With HSE06-D3(BJ) on r²SCAN+rVV10 geometries, we obtain for a bilayer of GaSe-type GaInS2 (S-Ga-In-S from the bottom) on SnSe2 in AbC AbbA stacking (sites lettered from the bottom, anions in capitals, strained to a common lattice) (remark: not checked against measurements) an electrostatic potential step (vacuum above minus below) of -350.4 mV.